Computed values

DFT-r2SCAN gives the point defect Tc$_{Si}$ in quartz (silica) (P3$_{2}$21, No. 154) (N↑ − N↓ equivalent to 3 μB at q = 0 and 4 μB at q = -1) (remark: such values missed their lab check) a structural relaxation energy of the q = 0 state from the atomic positions of the q = -1 state of 1.50 eV, a Huang-Rhys parameter for charge state 0, from the relaxed geometry of charge state -1 of 61, an effective phonon frequency ħΩ for charge state 0 in the 0/-1 configuration coordinate diagram of 20 meV, a structural relaxation energy of the q = -1 state from the atomic positions of the q = 0 state of 1.45 eV, a Huang-Rhys parameter for charge state -1, from the relaxed geometry of charge state 0 of 48 and an effective phonon frequency ħΩ for charge state -1 in the 0/-1 configuration coordinate diagram of 25 meV. DFT-r2SCAN gives an O atom (bonded to 1 In and 2 Ga; 2.90 Å from the defect) at an O vacancy holding one H (charge -1; as H on metal; the missing O was bonded to 1 In and 2 Ga; nearest metals Ga at 1.4 Å, Ga at 1.6 Å, In at 2.4 Å, Ga at 2.8 Å and Ga at 3.4 Å) in amorphous In-Ga oxide (In:Ga = 1:5) (remark: not checked against measurements; a learned potential made the glass; metals trap two of the electrons, and in HSE06 such forms are almost never as stable as charge +1; without the cell's charged background, about 0.2 eV higher per unit of positive charge; with the core hole its sign may differ) an O 1s binding energy shift in the initial-state approximation, relative to the O mean in the pristine film of -0.68 eV and an initial-state ΔBE(O 1s) vs. the same atom without the defect of -0.23 eV. r2SCAN+rVV10 predicts that a slab model of the tetragonal Hf$_{0.5}$Zr$_{0.5}$O$_{2}$ (101) surface (P42/nmc, free-standing, 6 cation layers) (indexed on a 3.6 × 3.6 × 5.2 Å cell, Hf and Zr in alternate planes, with 2 H2O taken up on each face, doped with 1 Sr for Hf and 1 O vacancy per 45 Å² cell, dopants in the outermost cation layer at the face with the higher vacuum level before doping) (remark: not checked against measurements) has an average ECN of Sr of 6.8, a mean Sr bond distance of 2.487 Å, an average Bader charge of Sr of 1.63 e, a separation of the closest Sr–V_O pair of 1.72 Å and an average change in bond vectors far from the dopants of 0.01 Å. RPBE on rescaled r2SCAN geometries gives a freestanding 2.93-nm-thick (100)-oriented thin film of TiSi (titanium monosilicide) (Pnma, No. 62) (36-atomic-layer slab, Ti-terminated on both sides, unrelaxed spacing of 0.86 Å to the subsurface Si layer) (remark: this method missed its lab check on elements' work functions) a work function of 2.80 eV. r2SCAN on HSE06 geometries gives a nearest-neighbor Al$_{Y}$–H$_{i}$ pair in cubic yttrium oxide (charge 0, spin 1/2, on the Y site with 6 O at a mean 2.28 Å, about C1 symmetry, nucleus: O with 1 H at 1.90 Å and 3 Y at 2.19 to 2.21 Å, 1.9 Å from the atom with the most spin) (remark: this charge is never the stable one) a quadrupolar coupling constant χ of oxygen-17 of -3.93 MHz and a spin density integrated over the atom's Voronoi cell of 0.258 electrons. DFT-r2SCAN predicts that P at the Σ27 (115)[1-10] symmetric tilt grain boundary in fcc Cu (substituting for Cu 1.4 Å from the boundary plane, one solute atom per 1.00 nm²) (remark: this method missed its lab check) has an energy of the segregated solute minus that of the solute on a substitutional site in bulk Cu of -0.28 eV. RPBE on r2SCAN geometries predicts that the point defect Zr$_{Ti}$ in Ti$_{5}$Si$_{3}$ (pentatitanium trisilicide) (P6$_{3}$/mcm, No. 193) (most favorable crystallographically distinct site) (remark: not checked against measurements) has a Zr impurity formation energy, referenced to bulk Zr and bulk Ti of -0.13 eV. HSE06 on r2SCAN geometries predicts that a hydroxyl's H at interstitial H (charge -1; with two electrons trapped on metals) in amorphous oxide of In and Zn in the atomic ratio 1:1 (remark: such values missed their lab check, which had only other elements; a learned potential made the glass; most sites may ionize in a larger cell; some sites aren't minima in HSE06; most sites include a lasting rearrangement of the glass; most sites are probably less stable than at charge +1) has a ⟨abs(C_Q)⟩ of ²H over 7 sites whose O is bonded to 3 In of 0.245 MHz, an average absolute value of C_Q(²H) across the 3 O–H sites whose O has 1 In and 2 Zn bonded neighbors of 0.251 MHz and a ⟨abs(C_Q)⟩ of ²H over 4 sites whose O is bonded to 3 Zn of 0.234 MHz. DFT-r2SCAN gives the point defect Rh$_{Hf}$ in ordered Hf$_{0.5}$Zr$_{0.5}$O$_{2}$ (Pc, No. 7) (overall spin moment 1 μB when the defect charge is -4, 0 μB when it is -5, metastable arrangement when it is -4) (remark: it has rearranged away from the named sites; one charge is never the lowest (negative U); the host also self-traps holes; such values missed their lab check) an emission FWHM at 0 K for hole capture in charge state -5 of 0.47 eV. DFT-r2SCAN predicts that one added atom of magnesium in V$_{2}$AlC (vanadium aluminum carbide) (P6$_{3}$/mmc, No. 194) (kick-out configuration on an Al site) has a Mg site moment, m(Mg) of 0 Bohr magnetons, an Ω$_{rel}$ of 19.5 Å3, a shortest magnesium-vanadium distance of 2.73 Å and a shortest magnesium-aluminum distance of 2.88 Å. DFT-r2SCAN gives the 12 Ga atoms in amorphous In-Ga-Zn oxide (In:Ga:Zn = 2:1:3) (defect-free, quenched sample 5) (remark: not checked against measurements; a learned potential made the glass) a mean Ga 1s core-level binding-energy shift in the initial-state approximation for the 9 sites bonded to 4 O, with respect to the mean of all Ga sites of -0.01 eV and a mean Ga 1s core-level binding-energy shift in the initial-state approximation for the 3 sites bonded to 5 O, with respect to the mean of all Ga sites of 0.03 eV. HSE06 on r2SCAN geometries gives an O atom (neighbours Ga at 1.86 Å (which has 4 O), Ga at 1.87 Å (5 O), Ga at 1.91 Å (4 O); 3.06 Å from the defect) at an O vacancy (charge +2; the missing O was bonded to 2 Ga; nearest metals Ga at 1.9 Å, Ga at 2.7 Å, Ga at 2.8 Å, In at 2.8 Å and Ga at 3.1 Å) in amorphous oxide of In and Ga in the atomic ratio 1:2 (remark: such values missed their lab check; a learned potential made the glass) a ¹⁷O quadrupole coupling constant (C_Q) of 4.69 MHz and an electric field gradient asymmetry parameter of 0.32. DFT-r2SCAN gives a nearest-neighbor Ca$_{Al}$–V$_{O}$ pair in α-alumina (energetically preferred configuration in each charge state) (remark: not checked against measurements) an Ω$_{rel}$ for q = +1 with E$_{F}$ at the valence-band maximum of 9.5 Å3, a relaxation volume for q = +1, E$_{F}$ at the CBM of 17.5 Å3, a rate of change of the formation energy with equibiaxial tensile strain in (001), charge +1, Fermi level at the top of the valence band of -214 meV/%, a dE_f/dε for uniaxial stress ∥ [100] (ε > 0 in tension, q = +1, E$_{F}$ = E$_{VBM}$, min. over orientations) of -115 meV/% and a max. dE_f/dε over orientations (uniaxial stress ∥ [100], tensile ε > 0, q = +1, E$_{F}$ = E$_{VBM}$) of -16 meV/%. harmonic transition-state theory on rev-vdW-DF2 predicts that dissociation of adsorbed CH$_{2}$NH$_{2}$ into adsorbed CH$_{2}$ and NH$_{2}$ on the (101) surface of θ-CuAl$_{2}$, Al/Cu-terminated (remark: this method missed its lab check on barriers) has a log10 k$_{fwd}$ (s⁻¹) at 200 °C of 1.2, a log10 k$_{fwd}$ (s⁻¹) at 300 °C of 3.4, a log10 k$_{fwd}$ (s⁻¹) at 400 °C of 5.1 and a log10 of the backward rate constant in site⁻¹ s⁻¹ at 300 °C and unit coverages of -1.4. B2GP-PLYP-D3(BJ)//ωB97X-D3(BJ) predicts that the gas-phase ion-pair formation e⁻ + In(NH2)(NHtBu)2 → In(NHtBu)2⁺ + NH2⁻ + e⁻ (remark: not checked against measurements) has a thermodynamic threshold (T = 0 K) of 8.26 eV. RPBE on r2SCAN geometries predicts that one impact of a neutral 50 eV Ar atom on β-Si$_{3}$N$_{4}$(0001) surface with 6.0 NH$_{2}$/nm² and 6.0 NH/nm² (incident along the normal, aimed at a point 0.1 Å from the highest Si atom, on a line that passes 0.52 Å from H 0.9 Å above the top and 0.98 Å from N at the top, slab at 0 K) (remark: not checked against measurements; a longer run might end differently; one trajectory, not a mean) has a lasting change in total energy on going from the undisturbed target and free incident particle to the relaxed target plus any departed particles at rest of 4.93 eV. PBEsol on HSE06 geometries gives the point defect Mo$_{Si}$ in zincblende silicon carbide (3C polytype, charge +1, spin 1/2, about D2d symmetry, nucleus: Si with 4 C at 1.88 to 1.89 Å, 6.18 Å from the atom with the most spin, mean of 8 alike) (remark: the isotropic part lacks core polarization) a Fermi-contact hyperfine coupling a for silicon-29 of -2.26 MHz and an anisotropic HF interaction constant b for ²⁹Si (defined by A∥ = a + 2b) of -0.18 MHz. DFT-r2SCAN gives GaAs (space group F-43m) doped with 3.4×10²⁰ cm⁻³ B occupying 1.56% of the Ga sublattice (periodically repeated neutral dopants, lattice constants fixed at the undoped r2SCAN values, no SOC) (remark: the same calculation in HSE06 missed its lab check) a calculated ΔE$_{g}$ on doping (host-like band edges) of -0.055 eV. HSE06-D3(BJ)//r2SCAN+rVV10 gives the reaction OH* + H* → H2O(g) (recombinative desorption) at an adatom and the nearest rest atom (N-H and Al-OH) on otherwise H-covered AlN(0001)-2×2 with N adatoms (1.00 nm² cell) (remark: r2SCAN+rVV10 missed its lab check on barriers; other bonds change too; the saddle may be that of another motion) a backward barrier from the adsorbed products of 1.22 eV and a ΔE‡_overall, largest rise from any state to a subsequent one, desorption step included of 4.24 eV. rev-vdW-DF2 predicts that a 2-atom W cluster on graphene (lowest form found, unreacted with the surface) (remark: the same calculation in r2SCAN+rVV10 missed its lab check) has a cluster binding energy per atom vs. separated adatoms on the surface (positive = bound) of 2.50 eV, a single-atom removal energy, referenced to an isolated adatom on the surface of 5.01 eV, an energy per metal atom referenced to the bulk phase of the metal of 5.53 eV and a per-atom atomization energy of the supported cluster, to free atoms and the bare surface of 3.21 eV. ωB97M-V/SMD//B3LYP-D4 gives aqueous-phase scission of the Si-N linkage of the cluster Si(OH)$_{2}$F-NHSiH$_{3}$ (model for Si3N4) by HO$_{2}$⁻, keeping the anion's O-O bond unbroken (microsolvated by 3 extra waters, 1 mol/L etchant, associative route) (remark: this method missed its lab check; ωB97M-V's Si-N barriers are far below those from measured etch rates) a gas-phase electronic contribution to ΔG‡ at 25 °C of 49.2 kJ/mol, a ΔΔG‡_solv (continuum model, 25 °C) of -10.5 kJ/mol, a zero-point vibrational energy (ZPVE) contribution to the Gibbs energy of activation at 25 °C of -2.7 kJ/mol, a thermal enthalpy contribution to the Gibbs free energy of activation at 25 °C of -2.7 kJ/mol and an entropy term (-TΔS) of the free energy barrier at 25 °C of 4.5 kJ/mol. HSE06 ΔSCF on r2SCAN+rVV10 geometries gives a surface Zn atom (bonded to 3 O, and to Cl of the adsorbate; level with the adsorbate-free surface's top heavy atom) beside intact adsorbed MoO2Cl2 on bare wurtzite ZnO(10-10) (coverage 0.75 per nm²) (remark: its lab check passed, but had no case like this; partly dissociated, with a bond stretched by over 18%; its calibration, in a metal, may not carry over; at best metastable, as a reacted form is lower) a Zn 2p3/2 core ionization energy (relative to the vacuum level of the surface with no adsorbate, calibrated using one experimental peak) of 1027.14 eV. r2SCAN with HSE06 band edges predicts that Li on Ba's site in tetragonal BaTiO3 (P4mm) (remark: the perfect host is probably unstable at 0 K; this method missed its lab check) has a highest thermodynamically stable charge state of 1 e and a lowest thermodynamically stable charge state of -1 e. HSE06 on r2SCAN+rVV10 geometries gives rock salt ZnS with Mg on 41.7% of the cation sites (stress-free, one quasi-random Zn28Mg20S48 cell) (remark: the same calculation in r2SCAN+rVV10 missed its lab check) a ΔE relative to wurtzite of 353.4 meV per formula unit. DFT-HSE06 predicts that Si-on-Hf substitutional defect near the amorphous HfO$_{2}$/amorphous InGaZnO$_{4}$ heterointerface (2.6 angstroms inside the HfO$_{2}$ (amorphous) from interface 1) (remark: one site in one model; includes a wider rearrangement of the stack; involves a charge at which the stack's own anions bond to each other; this method missed its lab check) has an ε(+2/0) − E$_{VBM}$, a-InGaZnO$_{4}$ of 1.92 eV. ωB97M-V/SMD//B3LYP-D4 predicts that the third transition state in the aqueous cleavage of the Ge-Ge bond of Ge(OGeH3)2(GeH3)-GeH3 (a cluster model of germanium under its native oxide) by HF (3 further explicit waters, etchant at 1 mol/L, associative path; at this point: H transfer) has an IAO net charge q(Ge) of the central atom of 1.37 e and an intrinsic atomic orbital (IAO) charge of the departing germanium of -0.19 e. r2SCAN on HSE06 geometries gives a nearest-neighbor Al$_{Zr}$–Ta$_{Zr}$ pair in monoclinic zirconia (P2$_{1}$/c, No. 14) (charge -1, spin 1/2, about C1 symmetry, nucleus: Zr with 7 O at 2.04 to 2.28 Å, 3.4 Å from the atom with the most spin) (remark: hardly checked against measurements for such a metal; the isotropic part is numerically unsure by about 3 MHz; the isotropic part lacks core polarization; in a test radical the isotropic part was over 25% off the all-electron value) a ⁹¹Zr isotropic hyperfine coupling constant of -10.7 MHz. DFT-r2SCAN gives ZrO$_{2}$:(La,Mo) in the polar Pca2₁ phase, on 12.5% and 6.25% of cation sites respectively (stress-free, Zr$_{26}$La$_{4}$Mo$_{2}$O$_{64}$ SQS supercell, one configuration) (remark: not checked against measurements) an orientationally averaged ε$_{∞}$ of 5.08. r2SCAN with half a core hole gives an O atom (neighbours Ga at 1.82 Å (which has 4 O), Ga at 1.84 Å (4 O), Ga at 2.11 Å (5 O)) in amorphous In-Ga-Zn oxide (In:Ga:Zn = 1:4:1) (defect-free, quenched sample 2, 1 eV broadening, energy scale calibrated to ZnO's measured peak) (remark: not checked against measurements; a learned potential made the glass) an O K-edge σ$_{abs}$ at peak 1 of 2 of 1.17 Mb and an O K-edge XANES peak height (absolute cross section, 2nd of 2 peaks) of 0.95 Mb. optB88-vdW//rev-vdW-DF2 predicts that cyclo[CH(SiI$_{2}$)CHCHCHCH]* decomposition to (Cp)* and SiI$_{2}$* over Si-terminated HfSi(210) (indexed with b < c < a) (remark: not checked against measurements) has a ΔE$_{r}$ (each adsorbed species calculated separately) of -0.39 eV. r2SCAN+rVV10//rev-vdW-DF2 gives SiBrI$_{3}$* dissociation to SiI$_{3}$* and Br* on C54-phase TiSi$_{2}$(131) with mixed Si/Ti termination (indexed with a < b < c) (remark: the same calculation in rev-vdW-DF2 missed its lab check; it probably has a faster way to split; only an estimate, as no saddle converged; a reactant or product has no intact minimum) an E$_{TS}$ − E(gas-phase reactant) of -2.70 eV. PBE0-D3(BJ) on r2SCAN+rVV10 geometries gives the reaction Ti-O + H2S → Ti-SH + H-O of one molecule with one Ti-O bond in TiO$_{2}$ in non-crystalline form (one bond selected for low TS and product energies, r = 2.08 Å, CN(attacked Ti) = 5 O, CN(leaving O) = 2 Ti, angle at the leaving atom 143°) (remark: not checked against measurements; a learned potential made the glass; other bonds change too; the search is unsure in glasses with a metal; includes a lasting rearrangement of the glass) an E(pre-reaction complex) − E(empty glass) − E(free molecule) of 0.17 eV.